With the Bethe-Salpeter equation (on r2SCAN's bands), we obtain for AcK3Br6 (R-3, No. 148) an Eb^BSE (lowest singlet exciton) of 1.670 eV, a splitting between the lowest singlet and the lowest bright exciton of 192 meV, a total oscillator strength of the lowest bright exciton of 0.22 per nm³, an oscillator strength of the first bright exciton along its strongest polarization direction of 0.3 per nm³ and a singlet–triplet exchange splitting of the lowest exciton of 223.4 meV.

With the Bethe-Salpeter equation (on r2SCAN's bands), we obtain for TaCs3S4 (Pnma, No. 62) an Eb^BSE (lowest singlet exciton) of 1.546 eV, a splitting between the lowest singlet and the lowest bright exciton of 247 meV, an E(first non-dark singlet) − E(S1) of 247 meV, a total oscillator strength of the lowest bright exciton of 0.27 per nm³, an oscillator strength of the first bright exciton along its strongest polarization direction of 0.8 per nm³ and a singlet–triplet exchange splitting of the lowest exciton of 280.4 meV.

With the Bethe-Salpeter equation (on r2SCAN's bands), we obtain for Al3LiCs2F12 (P4_332, No. 212) an Eb^BSE (lowest singlet exciton) of 1.224 eV, a total oscillator strength of the lowest bright exciton of 0.31 per nm³ and an oscillator strength of the first bright exciton along its strongest polarization direction of 0.3 per nm³.

Calculations on CsCH3 (P6_3mc, No. 186) (gap: HSE06) with the Bethe-Salpeter equation (on r2SCAN's bands) yield an Eb^BSE (lowest singlet exciton) of 0.771 eV, a splitting between the lowest singlet and the lowest bright exciton of 0.000 meV, a total oscillator strength of the lowest bright exciton of 1.19 per nm³, an oscillator strength of the first bright exciton along its strongest polarization direction of 3.6 per nm³ and a singlet–triplet exchange splitting of the lowest exciton of 176.4 meV.

With the Bethe-Salpeter equation (on r2SCAN's bands), we obtain for Ba2Si2O5Cl2 (R32, No. 155) (gap: HSE06) an Eb^BSE (lowest singlet exciton) of 0.939 eV, a splitting between the lowest singlet and the lowest bright exciton of 0.000 meV, a total oscillator strength of the lowest bright exciton of 0.75 per nm³, an oscillator strength of the first bright exciton along its strongest polarization direction of 1.1 per nm³ and a singlet–triplet exchange splitting of the lowest exciton of 160.7 meV.

Calculations on Cs5IBr4 (C2/m) (gap: HSE06) with the Bethe-Salpeter equation (on r2SCAN's bands) yield an Eb^BSE (lowest singlet exciton) of 0.677 eV.

Calculations on strontium oxide (SrO) (P6_3/mmc, No. 194) with the Bethe-Salpeter equation (on r2SCAN's bands) yield an Eb^BSE (lowest singlet exciton) of 0.622 eV, a splitting between the lowest singlet and the lowest bright exciton of 87 meV, a total oscillator strength of the lowest bright exciton of 1.42 per nm³, an oscillator strength of the first bright exciton along its strongest polarization direction of 4.3 per nm³ and a singlet–triplet exchange splitting of the lowest exciton of 33.4 meV.

With the Bethe-Salpeter equation (on r2SCAN's bands), we obtain for calcium hexafluorosilicate (CaSiF6) (P312, No. 149) (gap: G0W0) an Eb^BSE (lowest singlet exciton) of 1.890 eV, a splitting between the lowest singlet and the lowest bright exciton of 98 meV, a total oscillator strength of the lowest bright exciton of 0.26 per nm³, an oscillator strength of the first bright exciton along its strongest polarization direction of 0.8 per nm³ and a singlet–triplet exchange splitting of the lowest exciton of 257.7 meV.

With the Bethe-Salpeter equation (on r2SCAN's bands), we obtain for rubidium hexafluorophosphate (RbPF6) (P6_3mc, No. 186) an Eb^BSE (lowest singlet exciton) of 2.929 eV, a splitting between the lowest singlet and the lowest bright exciton of 1243 meV, an E(first non-dark singlet) − E(S1) of 1243 meV, a total oscillator strength of the lowest bright exciton of 1.78 per nm³, an oscillator strength of the first bright exciton along its strongest polarization direction of 5.3 per nm³ and a singlet–triplet exchange splitting of the lowest exciton of 310.3 meV.

With the Bethe-Salpeter equation (on r2SCAN's bands), we obtain for TaMg2LuO6 (R3, No. 146) an Eb^BSE (lowest singlet exciton) of 1.295 eV, a splitting between the lowest singlet and the lowest bright exciton of 0.000 meV, a total oscillator strength of the lowest bright exciton of 0.22 per nm³, an oscillator strength of the first bright exciton along its strongest polarization direction of 0.7 per nm³ and a singlet–triplet exchange splitting of the lowest exciton of 234.1 meV.

With the Bethe-Salpeter equation (on r2SCAN's bands), we obtain for HgHfB2O6 (R-3, No. 148) an Eb^BSE (lowest singlet exciton) of 0.940 eV and a singlet–triplet exchange splitting of the lowest exciton of 623.0 meV.

With the Bethe-Salpeter equation (on r2SCAN's bands), we obtain for Ca(HSO4)2·H2O (C2, No. 5) an Eb^BSE (lowest singlet exciton) of 1.547 eV, an E(first non-dark singlet) − E(S1) of 0.000 meV and a singlet–triplet exchange splitting of the lowest exciton of 347.7 meV.

With the Bethe-Salpeter equation (on r2SCAN's bands), we obtain for TaLi3S4 (P-43m, No. 215) an Eb^BSE (lowest singlet exciton) of 2.107 eV, a splitting between the lowest singlet and the lowest bright exciton of 305 meV, a total oscillator strength of the lowest bright exciton of 0.70 per nm³, an oscillator strength of the first bright exciton along its strongest polarization direction of 0.7 per nm³ and a singlet–triplet exchange splitting of the lowest exciton of 347.3 meV.

Calculations on Cs4BiSbCl12 (R-3m) (gap: HSE06) with the Bethe-Salpeter equation (on r2SCAN's bands) yield an Eb^BSE (lowest singlet exciton) of 0.464 eV, a splitting between the lowest singlet and the lowest bright exciton of 0.000 meV, an E(first non-dark singlet) − E(S1) of 0.000 meV, a total oscillator strength of the lowest bright exciton of 0.29 per nm³, an oscillator strength of the first bright exciton along its strongest polarization direction of 0.4 per nm³ and a singlet–triplet exchange splitting of the lowest exciton of 5.1 meV.

Calculations on lithium tungstate (Li2WO4) (I-42d, No. 122) (gap: G0W0) with the Bethe-Salpeter equation (on r2SCAN's bands) yield an Eb^BSE (lowest singlet exciton) of 2.672 eV, a splitting between the lowest singlet and the lowest bright exciton of 298 meV, a total oscillator strength of the lowest bright exciton of 0.26 per nm³, an oscillator strength of the first bright exciton along its strongest polarization direction of 0.8 per nm³ and a singlet–triplet exchange splitting of the lowest exciton of 517.7 meV.

With the Bethe-Salpeter equation (on r2SCAN's bands), we obtain for potassium metatitanate (K2TiO3) (Cmcm, No. 63) (gap: HSE06) an Eb^BSE (lowest singlet exciton) of 1.672 eV, a splitting between the lowest singlet and the lowest bright exciton of 17 meV, a total oscillator strength of the lowest bright exciton of 0.54 per nm³, an oscillator strength of the first bright exciton along its strongest polarization direction of 1.6 per nm³ and a singlet–triplet exchange splitting of the lowest exciton of 60.9 meV.

Calculations on TaHfLuO6 (C2/c, No. 15) with the Bethe-Salpeter equation (on r2SCAN's bands) yield an Eb^BSE (lowest singlet exciton) of 0.777 eV, a splitting between the lowest singlet and the lowest bright exciton of 418 meV, an E(first non-dark singlet) − E(S1) of 55 meV, a total oscillator strength of the lowest bright exciton of 0.21 per nm³, an oscillator strength of the first bright exciton along its strongest polarization direction of 0.6 per nm³ and a singlet–triplet exchange splitting of the lowest exciton of 69.5 meV.

Calculations on double perovskite NbLuBa2O6 (gap: HSE06) with the Bethe-Salpeter equation (on r2SCAN's bands) yield an Eb^BSE (lowest singlet exciton) of 0.727 eV, a splitting between the lowest singlet and the lowest bright exciton of 207 meV, a total oscillator strength of the lowest bright exciton of 2.75 per nm³, an oscillator strength of the first bright exciton along its strongest polarization direction of 2.8 per nm³ and a singlet–triplet exchange splitting of the lowest exciton of 168.4 meV.

With the Bethe-Salpeter equation (on r2SCAN's bands), we obtain for hafnium germanate (HfGeO4) (I4_1/a, No. 88) an Eb^BSE (lowest singlet exciton) of 0.612 eV, a splitting between the lowest singlet and the lowest bright exciton of 0.000 meV, an E(first non-dark singlet) − E(S1) of 0.000 meV, a total oscillator strength of the lowest bright exciton of 1.47 per nm³, an oscillator strength of the first bright exciton along its strongest polarization direction of 2.2 per nm³ and a singlet–triplet exchange splitting of the lowest exciton of 89.2 meV.

Calculations on LuLiO2 (Pbca, No. 61) with the Bethe-Salpeter equation (on r2SCAN's bands) yield an Eb^BSE (lowest singlet exciton) of 0.392 eV, a splitting between the lowest singlet and the lowest bright exciton of 0.000 meV and an E(first non-dark singlet) − E(S1) of 0.000 meV.

With the Bethe-Salpeter equation (on r2SCAN's bands), we obtain for LiBaAlF6 (F-43m) an Eb^BSE (lowest singlet exciton) of 1.741 eV, a splitting between the lowest singlet and the lowest bright exciton of 432 meV, an E(first non-dark singlet) − E(S1) of 432 meV, a total oscillator strength of the lowest bright exciton of 20.82 per nm³, an oscillator strength of the first bright exciton along its strongest polarization direction of 20.8 per nm³ and a singlet–triplet exchange splitting of the lowest exciton of 286.8 meV.

With the Bethe-Salpeter equation (on r2SCAN's bands), we obtain for boron oxide (B2O3) (I-42d, No. 122) an Eb^BSE (lowest singlet exciton) of 3.177 eV, a splitting between the lowest singlet and the lowest bright exciton of 560 meV, an E(first non-dark singlet) − E(S1) of 11 meV, a total oscillator strength of the lowest bright exciton of 3.21 per nm³, an oscillator strength of the first bright exciton along its strongest polarization direction of 4.8 per nm³ and a singlet–triplet exchange splitting of the lowest exciton of 287.9 meV.

Calculations on Cd2Na3Cl7 (R-3m, No. 166) with the Bethe-Salpeter equation (on r2SCAN's bands) yield an Eb^BSE (lowest singlet exciton) of 0.597 eV.

Calculations on Ba3Si2B6O16 (P-1) with the Bethe-Salpeter equation (on r2SCAN's bands) yield an Eb^BSE (lowest singlet exciton) of 1.719 eV, a splitting between the lowest singlet and the lowest bright exciton of 624 meV, an E(first non-dark singlet) − E(S1) of 624 meV, a total oscillator strength of the lowest bright exciton of 0.44 per nm³, an oscillator strength of the first bright exciton along its strongest polarization direction of 1.3 per nm³ and a singlet–triplet exchange splitting of the lowest exciton of 151.8 meV.